1. the reaction SiCl2(CH3)2* → SiCl2CH3* + CH3* on W(110): harmonic transition-state theory on RPBE//rev-vdW-DF2 (remark: a lower path, on which other bonds change too, may exist) log10 of the reverse reaction rate per site in s⁻¹ at unit coverages and 300 °C -8.4, log10 of the fraction of gas-phase collisions with the surface that lead to reaction at 300 °C -18.0
2. SiI3OC(CH3)(CHC(CH3)(O))(a) → SiI2OC(CH3)(CHC(CH3)(O))(a) + I(a) on NiSi (111) with Ni/Si termination: harmonic transition-state theory on r2SCAN+rVV10//rev-vdW-DF2 (remark: the same calculation in rev-vdW-DF2 missed its lab check on barriers; the barrier may be too low, as DFT didn't follow the whole path) log10 of the reverse reaction rate per site in s⁻¹ at unit coverages and 300 °C -4.0, log10 of the fraction of gas-phase collisions with the surface that lead to reaction at 300 °C 0.0
3. reaction Cu(acac)2* → Cu(acac)* + acac* on Al-terminated θ-CuAl2(001) precovered with 10.9 O per nm², 1.83 nm² cell, acac: acetylacetonate: harmonic transition-state theory on optB88-vdW//rev-vdW-DF2 (remark: the same calculation in rev-vdW-DF2 missed its lab check on clean surfaces' barriers; the surface itself rearranges; a bond is so stretched that an adsorbate may be little more than its pieces; the layer rearranges into a higher form than its reference, and a lower one may exist; an adsorbed state may be short-lived; the layer has a lower arrangement that the search missed; counts from the reactant's rearranged layer; the top may be too high, as its layer is in a higher form than the reactant's; only an estimate, as no saddle converged; further bonds break past the saddle) log10 of the reverse reaction rate per site in s⁻¹ at unit coverages and 300 °C -7.6
4. reaction cyclo[C(CH3)(NCH3)N(CH3)Si]* → SiN(C(CH3)(NCH3))(CH3)* on Ru(10-11): harmonic transition-state theory on optB88-vdW//rev-vdW-DF2 (remark: the same calculation in rev-vdW-DF2 missed its lab check on barriers; DFT didn't follow the whole path) 300 °C reverse rate constant, log10(k/s⁻¹) 5.0
5. surface reaction Mo(C6H6)(NH3)(ads) → Mo(NH3)(ads) + C6H6(ads) on Mo/N-terminated β-Mo2N(001): harmonic transition-state theory on optB88-vdW//rev-vdW-DF2 (remark: the same calculation in rev-vdW-DF2 missed its lab check on barriers) log10 of the reverse reaction rate per site in s⁻¹ at unit coverages and 300 °C 2.8
6. reaction Si3H8* + I* → SiH3SiH2SiH2* + HI* on Si-terminated ZrSi2(021) (axes c < a < b): harmonic transition-state theory on RPBE//rev-vdW-DF2 (remark: the barrier may be too low, as DFT didn't follow the whole path) log10 of the reverse reaction rate per site in s⁻¹ at unit coverages and 300 °C 3.8
7. the reaction SiBr3Cl* → SiBr3* + Cl* on Si-terminated tetragonal MoSi2(112): harmonic transition-state theory on RPBE//rev-vdW-DF2 log10 of the reverse reaction rate per site in s⁻¹ at unit coverages and 300 °C -5.6, log10 of the fraction of gas-phase collisions with the surface that lead to reaction at 300 °C -12.2
8. surface reaction HF_ads + O_ads → OH_ads + F_ads on Rh(111): harmonic transition-state theory on rev-vdW-DF2 (remark: this method missed its lab check on barriers) log10 of the reverse reaction rate per site in s⁻¹ at unit coverages and 300 °C 13.1
9. dissociation of adsorbed Al(CH3)Br2 into adsorbed Al(CH3)Br and Br on Mo(110): harmonic transition-state theory on rev-vdW-DF2 (remark: this method missed its lab check on barriers; a bond is so stretched that an adsorbate may be little more than its pieces; no saddle, as the path falls straight to the products; a reactant or product has no intact minimum; further bonds break past the saddle) log10 of the reverse reaction rate per site in s⁻¹ at unit coverages and 300 °C 5.6
10. decomposition Si3H8* → SiH3SiHSiH3* + H* over Si-terminated IrSi(011), indexed with b < a < c: harmonic transition-state theory on optB88-vdW//rev-vdW-DF2 (remark: the same calculation in rev-vdW-DF2 missed its lab check on barriers; an adsorbate has partly split; it probably has a faster way to split; no saddle was found on the path) log10 of the reverse reaction rate per site in s⁻¹ at unit coverages and 300 °C -1.1
11. Al–Me-amd bond scission in Al(Me-amd)I2* to AlI2* + Me-amd* on the Al/Ir-terminated IrAl(110) slab, Me-amd: N,N'-dimethylacetamidinate: harmonic transition-state theory on RPBE//rev-vdW-DF2 log10 of the reverse reaction rate per site in s⁻¹ at unit coverages and 300 °C 10.3, log10 of the fraction of gas-phase collisions with the surface that lead to reaction at 300 °C -6.0
12. the reaction BC* → B* + C* on Si-terminated TaSi2(10-12): harmonic transition-state theory on r2SCAN+rVV10//rev-vdW-DF2 (remark: the same calculation in rev-vdW-DF2 missed its lab check on barriers; the surface itself rearranges) log10 of the reverse reaction rate per site in s⁻¹ at unit coverages and 300 °C 3.3
13. the reaction SiFI3* → SiFI2* + I* on Si-terminated tetragonal WSi2(112): harmonic transition-state theory on optB88-vdW//rev-vdW-DF2 (remark: the same calculation in rev-vdW-DF2 missed its lab check on barriers; the surface itself rearranges; the saddle is mainly another motion than the bond's breaking) log10 of the reverse reaction rate per site in s⁻¹ at unit coverages and 300 °C -3.2
14. dissociation of adsorbed CH3N(CH)CH3 into adsorbed CH3N(C)CH3 and H on Co(0001): harmonic transition-state theory on RPBE//rev-vdW-DF2 log10 of the reverse reaction rate per site in s⁻¹ at unit coverages and 300 °C 3.2
15. formation of SiI* and an adsorbed iodine atom from SiI2* on silicon-terminated C49-type TiSi2(021) (Miller indices for a < c < b): harmonic transition-state theory on rev-vdW-DF2 (remark: this method missed its lab check on barriers; the saddle has no imaginary mode on a rigid slab) log10 of the reverse reaction rate per site in s⁻¹ at unit coverages and 300 °C 4.8, log10 of the fraction of gas-phase collisions with the surface that lead to reaction at 300 °C 0.0
16. the reaction CH2* → CH* + H* on Ir(111) precovered with 5.8 I per nm², 1.03 nm² cell: harmonic transition-state theory on r2SCAN+rVV10//rev-vdW-DF2 (remark: the same calculation in rev-vdW-DF2 missed its lab check on clean surfaces' barriers; the saddle is mainly another motion than the bond's breaking) log10 of the reverse reaction rate per site in s⁻¹ at unit coverages and 300 °C 4.9
17. the reaction SiCl3N(C(CH3)(NCH3))(CH3)* → SiCl2N(C(CH3)(NCH3))(CH3)* + Cl* on Si-terminated CoSi2(111): harmonic transition-state theory on RPBE//rev-vdW-DF2 (remark: the saddle is mainly another motion than the bond's breaking) log10 of the reverse reaction rate per site in s⁻¹ at unit coverages and 300 °C -7.9, log10 of the fraction of gas-phase collisions with the surface that lead to reaction at 300 °C -25.7
18. surface reaction AlH(CH3)2I* → AlH(CH3)2* + I* on the Al-terminated γ-TiAl(110) surface: harmonic transition-state theory on RPBE//rev-vdW-DF2 (remark: only an estimate, as no saddle converged) log10 of the reverse reaction rate per site in s⁻¹ at unit coverages and 300 °C 7.8
19. reaction Co(NO)* → Co* + NO* on Co/Si-terminated CoSi(100) precovered with 15.4 Si per nm², cell cross-section 1.17 nm^2: harmonic transition-state theory on optB88-vdW//rev-vdW-DF2 (remark: the same calculation in rev-vdW-DF2 missed its lab check on clean surfaces' barriers; the surface itself rearranges; the layer rearranges into a higher form than its reference, and a lower one may exist; the program warned about an electronic state) log10 of the reverse reaction rate per site in s⁻¹ at unit coverages and 300 °C -2.6
20. dissociation of adsorbed SiFI₂ into adsorbed SiI₂ and an adsorbed F atom on Ni-terminated δ-Ni₂Si(100) (axes b < a < c): harmonic transition-state theory on rev-vdW-DF2 (remark: this method missed its lab check on barriers; a bond is so stretched that an adsorbate may be little more than its pieces) log10 of the reverse reaction rate per site in s⁻¹ at unit coverages and 300 °C 3.7
21. reaction Ru(EtCp)2* → Ru(cyclo[C(CHCH3)CHCHCHCH])(EtCp)* + H* on Ru/Si-terminated CsCl-type RuSi(110): harmonic transition-state theory on RPBE//rev-vdW-DF2 log10 of the reverse reaction rate per site in s⁻¹ at unit coverages and 300 °C 13.1, log10 of the fraction of gas-phase collisions with the surface that lead to reaction at 300 °C -22.6
22. surface reaction Al(CH3)2Cl(ads) + TiCl4(ads) → Al(CH3)2Cl2(ads) + TiCl3(ads) on Al-terminated Al3Ti(110): harmonic transition-state theory on rev-vdW-DF2 (remark: this method missed its lab check on barriers; close to its periodic image, so may depend on the cell's size) log10 of the reverse reaction rate per site in s⁻¹ at unit coverages and 300 °C 4.1
23. surface reaction Al(CH3)3(ads) + RhCl(PF3)2(ads) → Al(CH3)3Cl(ads) + Rh(PF3)2(ads) on Al/Rh-terminated RhAl(110): harmonic transition-state theory on optB88-vdW//rev-vdW-DF2 (remark: the same calculation in rev-vdW-DF2 missed its lab check on barriers; a pose with a barely broken bond is lower; only an estimate, as no saddle converged) log10 of the reverse reaction rate per site in s⁻¹ at unit coverages and 300 °C 6.8
24. the reaction cyclo[C(CH3)(SiCl2)CHCHCHCH]* → cyclo[C(CH3)(SiCl)CHCHCHCH]* + Cl* on Sc/Si-terminated ScSi(010) (axes c < a < b): harmonic transition-state theory on r2SCAN+rVV10//rev-vdW-DF2 (remark: the same calculation in rev-vdW-DF2 missed its lab check on barriers; the program warned about an electronic state; a lower minimum than the products' lies just after the saddle) log10 of the reverse reaction rate per site in s⁻¹ at unit coverages and 300 °C 11.5